DFT results

GaAl2Sb2As (space group #44)
functional: PET-OMat-S (machine-learned potential)
heat of formation: -0.22 eV atom⁻¹

BAlNP (space group #160), +2% equibiaxial strain in (0001), other strain components zero
functional: PBEsol
static dielectric constant κ: 10.1

Sc2YN3 (space group #71)
functional: SCAN
remark: doubtful
effective mass of electrons: 0.23 mₑ

HfZrS4 (space group Pmmn)
functional: PBE
V/N: 20.7 Å³ per atom

Li2CoCl4 (space group #65), -1.5% biaxial strain parallel to (001)
functional: PBE
distance from cobalt to the furthest atom in its first coordination sphere: 2.457 Å
lattice strain Δd/d0 of the (001) planes: 0.683 %

RuCo2Si6 (space group #164), +3% strain applied along the [0001] axis
functional: MACE-MPA-0 (machine-learned potential)
total energy per atom referenced to zero strain: 5.154 meV atom⁻¹
uniaxial tensile stress (negative in compression): 4.058 GPa

In2NAs (space group #160), -1% strain applied along the [0001] axis
functional: MACE-MPA-0 (machine-learned potential)
V/N: 22.3 Å³ per atom

α-WO3 (space group #130)
functional: HSE06@PBE
theoretical smallest direct gap: 2.386 eV
experiment: WO3 (P21/c): smallest direct gap = 3.5 eV (direct optical gap, photoelectrochemical)